Ga₄Pd₂RhY (No. 166) by r2SCAN meta-GGA → states at the Fermi level per eV per atom of its element (Y 4d) 0.49, states at the Fermi level per eV per atom of its element (Rh 4d) 0.56, states at the Fermi level per eV per atom of its element (Pd 4d) 0.23, states at the Fermi level per eV per atom of its element (Ga 4s) 0.047, states at the Fermi level per eV per atom of its element (Ga 4p) 0.26